Crystal	Symmetry	Case	Theory	Remark	Result
CaAg3Al2	Cmmm	-	vdW-DF2	-	average DOS within approximately ±0.2 eV of the Fermi level 0.378 states/eV per atom
ordered Mg₀.₅Zn₀.₅	Cmcm	-	DFT-r2SCAN	-	average DOS within approximately ±0.2 eV of the Fermi level 0.289 states/eV per atom; Fermi-surface average of vF 10.42 10⁵ m/s; ħω_p (directional average) 7.600 eV; ρ × λ (directional average) 10.41 10⁻¹⁶ Ω m²
Ti₄AlSnC₂	P-6m2	-	SCAN+rVV10	-	average DOS within approximately ±0.2 eV of the Fermi level 0.342 states/eV per atom
ScPt2Cd	I-4m2	on the lattice of ScPt2In	DFT-PBEsol	-	average DOS within approximately ±0.2 eV of the Fermi level 0.381 states/eV per atom; Fermi-surface average of vF 5.477 10⁵ m/s; ħω_p (directional average) 4.548 eV; ωp (basal plane) 4.618 eV; ħω_p,c 4.406 eV; ρ × λ (directional average) 14.98 10⁻¹⁶ Ω m²
Sc2Ru3Ga	Cmmm	-	WC	-	average DOS within approximately ±0.2 eV of the Fermi level 0.900 states/eV per atom
ordered Ti₀.₅Zr₀.₅SnAs	P4mm	-	r²SCAN+D3(BJ)-ATM	-	average DOS within approximately ±0.2 eV of the Fermi level 0.446 states/eV per atom
PtAu2In	I-4m2	-	DFT-HSE06	-	average DOS within approximately ±0.2 eV of the Fermi level 0.262 states/eV per atom; Fermi-surface average of vF 11.15 10⁵ m/s
Ta2VFeCo2	C2/m	-	DFT-HSE06	-	average DOS within approximately ±0.2 eV of the Fermi level 0.788 states/eV per atom
Ir₂In₂B	Immm	at 4.5 gigapascals	WC	-	average DOS within approximately ±0.2 eV of the Fermi level 0.317 states/eV per atom
Ti₆In₂N	P-3m1	-	r²SCAN+D3(BJ)-ATM	-	average DOS within approximately ±0.2 eV of the Fermi level 1.065 states/eV per atom
LaNiGe₃	I4mm	-	DFT-PBEsol	-	average DOS within approximately ±0.2 eV of the Fermi level 0.245 states/eV per atom
NiCu₂Sn₂	P-6m2	fixed PdCu₂Sn₂ cell	HSE12s	-	average DOS within approximately ±0.2 eV of the Fermi level 0.246 states/eV per atom
PdZn₅	P-62m	-	WC	-	average DOS within approximately ±0.2 eV of the Fermi level 0.255 states/eV per atom
SnGe₆Pb	R3m	-	LAK	-	average DOS within approximately ±0.2 eV of the Fermi level 0.165 states/eV per atom
LaRuRh	Imma	-	HISS	-	average DOS within approximately ±0.2 eV of the Fermi level 0.462 states/eV per atom
AuCuGaAl	Cmme	-	vdW-DF3-opt1	-	average DOS within approximately ±0.2 eV of the Fermi level 0.279 states/eV per atom
La2IrNi	R3m	-	r²SCAN+D3(BJ)	-	average DOS within approximately ±0.2 eV of the Fermi level 0.923 states/eV per atom
MnPt2	Immm	-	DFT-PBEsol	not the ground state	average DOS within approximately ±0.2 eV of the Fermi level 1.141 states/eV per atom; Fermi-surface average of vF 3.479 10⁵ m/s; spin polarization near the Fermi level 49.28 %; shear modulus (VRH average) 74.92 GPa; Young's modulus (Voigt–Reuss–Hill average) 201.0 GPa; highest spin magnetic moment among all atomic sites 3.326 μB
ordered SrRu₂Si₁.₅Ge₀.₅	Amm2	at 7.5 gigapascals	optB86b-vdW	-	average DOS within approximately ±0.2 eV of the Fermi level 0.371 states/eV per atom
ScNiGa	P63/mmc	-	DFT (LDA)	-	average DOS within approximately ±0.2 eV of the Fermi level 0.525 states/eV per atom
ordered Sn₀.₂₅Si₀.₇₅	Cmcm	biaxially strained by -1.5% in the (100) plane	DFT-HSE06	-	average DOS within approximately ±0.2 eV of the Fermi level 0.143 states/eV per atom
Mg₃Sc₄Cu	P4/mmm	-	DFT (LDA)	-	average DOS within approximately ±0.2 eV of the Fermi level 1.159 states/eV per atom
ordered Ba₂Zn₀.₅Cd₀.₅	Cmmm	biaxially strained by -4.5% in the (001) plane	DFT-PBEsol	-	average DOS within approximately ±0.2 eV of the Fermi level 1.058 states/eV per atom; E_strained − E_unstrained 19.26 meV/atom; mean in-plane stress (negative in compression) -1.768 GPa
ZrAgPdAl	I-4m2	fixed ZrRhPdAl cell	DFT-PBEsol	-	average DOS within approximately ±0.2 eV of the Fermi level 0.464 states/eV per atom; Fermi-surface average of vF 3.374 10⁵ m/s; ħω_p (directional average) 3.233 eV; ωp (basal plane) 3.552 eV; ħω_p,c 2.473 eV; ρ × λ (directional average) 20.57 10⁻¹⁶ Ω m²
CdScAu₂Si₂	P-6m2	-	DFT-r2SCAN	-	average DOS within approximately ±0.2 eV of the Fermi level 0.303 states/eV per atom
CaRhSn	P4/nmm	-	HSE12s	-	average DOS within approximately ±0.2 eV of the Fermi level 0.449 states/eV per atom
Al₄NAs₃	Amm2	-	WC	-	average DOS within approximately ±0.2 eV of the Fermi level 0.129 states/eV per atom
TiPt6Pd	P4/mmm	+2% biaxial strain in the (001) plane, other dimensions held	mTASK	-	average DOS within approximately ±0.2 eV of the Fermi level 0.865 states/eV per atom
SrLaCdIn	F-43m	-	LDA+SOC	-	average DOS within approximately ±0.2 eV of the Fermi level 0.650 states/eV per atom; Fermi-surface average of vF 3.372 10⁵ m/s
BaPt₄Cd	F-43m	-	LDA (VWN)	-	average DOS within approximately ±0.2 eV of the Fermi level 0.758 states/eV per atom
PdAl₂	Fm-3m	+4.5% shear deformation between [110] and [001]	TM	-	average DOS within approximately ±0.2 eV of the Fermi level 0.386 states/eV per atom; Fermi-surface average of vF 10.38 10⁵ m/s; E_strained − E_unstrained 3.351 meV/atom; shear stress 1.553 GPa
Ba₂CuO₂F₂	I4/mmm	-	DFT-HSE06	-	average DOS within approximately ±0.2 eV of the Fermi level 0.085 states/eV per atom; shear modulus (VRH average) 38.68 GPa; Young's modulus (Voigt–Reuss–Hill average) 100.6 GPa; elastic modulus C11 160.1 GPa; elastic modulus C12 64.31 GPa; elastic modulus C13 44.81 GPa